Computed values

When SrTaAsO6 (space group P-6c2, no. 188) is calculated with r²SCAN, the V/N is 14 Å³/atom.
When AgCuCl4 (space group P-1, no. 2) is calculated with r2SCAN+D4, the density is 3.87 g/cm^3 and the energy relative to competing phases is 18 meV/atom.